amorphous form of InGaZnO4, O atom (bonded to 1 In, 1 Ga and 2 Zn; 2.72 Å from the defect) at interstitial H (charge -1; as a hydroxyl; nearest metals Zn at 2.3 Å, Zn at 2.5 Å, Zn at 2.6 Å, In at 2.7 Å and Ga at 3.3 Å) by HSE06 on r²SCAN geometries (remark: such values missed their lab check; a learned potential made the glass; it may ionize in a larger cell; metals trap two of the electrons, and in HSE06 such forms are almost never as stable as charge +1) => C_Q(¹⁷O) 2.14 MHz